{"compound": "C10H12CuN8O", "space_group": "P-1", "method": "r2SCAN+rVV10", "electric field gradient (EFG) Vzz at copper nuclei [×10²¹ V/m²]": -11.3, "(Vxx − Vyy)/Vzz at the Cu site": 0.64, "unsigned quadrupole coupling constant (QCC) of Cu [MHz]": 60.2, "highest zero-field quadrupole resonance frequency of the Cu nuclei [MHz]": 32.1, "electric field gradient (EFG) Vzz at oxygen nuclei [×10²¹ V/m²]": -14.2, "(Vxx − Vyy)/Vzz at the O site": 0.67}
{"compound": "LaRuGe", "space_group": "I4/mmm", "method": "DFT-r2SCAN", "maximum ρλ over the transport axes [×10⁻¹⁶ Ω m²]": 51.4}
{"compound": "potassium sodium osmium oxide K3NaOs2O9", "space_group": "P6_3/mmc, hexagonal", "method": "DFT-r2SCAN", "optical reflectivity R at 450 nm [%]": 19, "optical reflectivity R at 550 nm [%]": 16, "optical reflectivity R at 633 nm [%]": 13, "optical reflectivity R at 650 nm [%]": 13}
{"compound": "zirconium copper germanide ZrCu3Ge2", "space_group": "C2/m, monoclinic", "method": "DFT-r2SCAN", "electric field gradient (EFG) Vzz at zirconium nuclei [×10²¹ V/m²]": 2.63, "(Vxx − Vyy)/Vzz at the Zr site": 0.19, "unsigned quadrupole coupling constant (QCC) of Zr [MHz]": 11.2, "highest zero-field quadrupole resonance frequency of the Zr nuclei [MHz]": 3.34}